Calculated properties

When the Pd-Pt-Al compound PdPtAl$_2$ in No. 4 is calculated with r2SCAN meta-GGA, the Pd 4d orbital occupancy per atom is 9.3, the band center ε_4d − E$_F$ of occupied Pd states is -3.79 eV, the Pt 5d orbital occupancy per atom is 9.0, the band center ε_5d − E$_F$ of occupied Pt states is -4.05 eV, the Al 3p orbital occupancy per atom is 2.2 and the band center ε_3p − E$_F$ of occupied Al states is -4.27 eV.
We ran r2SCAN meta-GGA on the La-Ag-Ga compound La$_4$Ag$_3$Ga$_2$ in No. 164 and found that its La 5d orbital occupancy per atom is 2.3, its band center ε_5d − E$_F$ of occupied La states is -1.76 eV, its La 4f orbital occupancy per atom is 0.2, its band center ε_4f − E$_F$ of occupied La states is -1.19 eV, its Ag 4d orbital occupancy per atom is 9.7 and its band center ε_4d − E$_F$ of occupied Ag states is -4.88 eV.
We ran r2SCAN meta-GGA on the Fe-Ni-Ir compound Fe$_6$NiIr in No. 123 and found that its Fe 3d orbital occupancy per atom is 6.7, its band center ε_3d − E$_F$ of occupied Fe states is -2.88 eV, its Ni 3d orbital occupancy per atom is 8.7, its band center ε_3d − E$_F$ of occupied Ni states is -3.16 eV, its Ir 5d orbital occupancy per atom is 8.1 and its band center ε_5d − E$_F$ of occupied Ir states is -3.56 eV.
When CoP$_3$O$_9$ in No. 2 is calculated with r2SCAN+U, the Co 3d orbital occupancy per atom is 6.7, the VBM-referenced center of mass of the occupied Co 3d partial DOS is -4.98 eV, the P 3p orbital occupancy per atom is 1.1, the VBM-referenced center of mass of the occupied P 3p partial DOS is -6.05 eV, the O 2p orbital occupancy per atom is 5.0 and the VBM-referenced center of mass of the occupied O 2p partial DOS is -3.31 eV.
When Au$_2$SnAs (gold tin arsenide) in No. 166 is calculated with r2SCAN meta-GGA, the Au 5d orbital occupancy per atom is 9.6, the band center ε_5d − E$_F$ of occupied Au states is -4.75 eV, the Sn 5s orbital occupancy per atom is 1.7, the band center ε_5s − E$_F$ of occupied Sn states is -7.00 eV, the Sn 5p orbital occupancy per atom is 2.4 and the band center ε_5p − E$_F$ of occupied Sn states is -3.53 eV.
When C$_{16}$H$_{13}$N$_3$S$_2$ in No. 4 is calculated with r2SCAN+rVV10, the S 3p orbital occupancy per atom is 3.9 and the VBM-referenced center of mass of the occupied S 3p partial DOS is -3.39 eV.
When AgCl6IrK2 in R-3 is calculated with r2SCAN+rVV10, the K 3p orbital occupancy per atom is 6.0, the VBM-referenced center of mass of the occupied K 3p partial DOS is -12.72 eV, the Ag 4d orbital occupancy per atom is 9.9, the VBM-referenced center of mass of the occupied Ag 4d partial DOS is -2.70 eV, the Ir 5d orbital occupancy per atom is 7.4 and the VBM-referenced center of mass of the occupied Ir 5d partial DOS is -2.09 eV.
When Li$_2$CdUSe$_4$ (lithium cadmium uranium selenide) in No. 10 is calculated with r2SCAN meta-GGA, the Cd 4d orbital occupancy per atom is 10, the VBM-referenced center of mass of the occupied Cd 4d partial DOS is -8.82 eV, the U 6d orbital occupancy per atom is 2.4, the U 5f orbital occupancy per atom is 2.9, the VBM-referenced center of mass of the occupied U 5f partial DOS is -1.00 eV and the Se 4p orbital occupancy per atom is 4.8.
When NiPtAu2 in R3m is calculated with r2SCAN meta-GGA, the Ni 3d orbital occupancy per atom is 8.7, the band center ε_3d − E$_F$ of occupied Ni states is -2.26 eV, the Pt 5d orbital occupancy per atom is 9.0, the band center ε_5d − E$_F$ of occupied Pt states is -3.33 eV, the Au 5d orbital occupancy per atom is 9.7 and the band center ε_5d − E$_F$ of occupied Au states is -4.54 eV.
When PdTeSe in No. 156 is calculated with r2SCAN+rVV10, the Pd 4d orbital occupancy per atom is 9.0, the band center ε_4d − E$_F$ of occupied Pd states is -3.87 eV, the Te 5s orbital occupancy per atom is 1.9, the band center ε_5s − E$_F$ of occupied Te states is -11.74 eV, the Te 5p orbital occupancy per atom is 3.9 and the band center ε_5p − E$_F$ of occupied Te states is -3.66 eV.
When Y$_3$AlSe$_6$ (yttrium aluminum selenide) in No. 36 is calculated with r2SCAN+rVV10, the Y 4d orbital occupancy per atom is 1.7, the Al 3p orbital occupancy per atom is 1.7, the Se 4p orbital occupancy per atom is 4.7 and the VBM-referenced center of mass of the occupied Se 4p partial DOS is -2.06 eV.
When SrMg3Ge2 in C2/m is calculated with r2SCAN meta-GGA, the Ge 4s orbital occupancy per atom is 1.7, the band center ε_4s − E$_F$ of occupied Ge states is -8.19 eV, the Ge 4p orbital occupancy per atom is 4.3 and the band center ε_4p − E$_F$ of occupied Ge states is -1.99 eV.